Computed values

compound & system & method & remark & result \\
\hline
thermal ALD of molybdenum films on the Mo(110) substrate by sequential exposures to [Mo(acac)3] and CH$_3$OH & doses: 10 Pa for 2 s then 100 Pa for 10 s, with 5 s purges, acac: acetylacetonate & a mean-field microkinetic model on rev-vdW-DF2 (worse than guessing on published processes) & this model missed its lab check; the precursor already loosens a ligand as it lands; the model has no sink for the precursor's carbon, so any that stays limits growth; no growth of Mo, with solid C favoured; that may be false, as this functional puts deposition too far uphill & net Mo growth per cycle (100 °C) 0.00 atoms/nm²; net Mo growth per cycle (200 °C) 0.00 atoms/nm²; net Mo growth per cycle (300 °C) 0.00 atoms/nm²; net Mo growth per cycle (400 °C) 0.00 atoms/nm² \\
AB-type thermal ALD process for Mo$_3$Si on Si-terminated Mo$_3$Si(110) (A = Mo(N(CH$_3$)$_2$)4, B = Si$_3$H$_8$) & doses: 10 Pa for 2 s then 100 Pa for 10 s, with 5 s purges & a mean-field microkinetic model on optB88-vdW//rev-vdW-DF2 (worse than guessing on published processes) & this model missed its lab check; growth from the precursor alone may be false; the model has no sink for the precursor's carbon, so any that stays limits growth; saturation is unsure, as dense layers rebuild the surface; no growth of Mo3Si, with solid C favoured; that may be false, as this functional puts deposition too far uphill; the precursor alone deposits more if its residues can form a compound; not yet steady & net Mo growth per cycle (100 °C) 0.042 atoms/nm²; net Si growth per cycle (100 °C) 0.085 atoms/nm² \\